DFT results

Task: estimate the PBEsol+DMFT result for tetragonal Ca2VInAl2S8 [P-42m].
Answer: largest local d moment surviving at long times in the paramagnet 2.042 Bohr magnetons and instantaneous d-shell moment (maximum over sites) 2.311 Bohr magnetons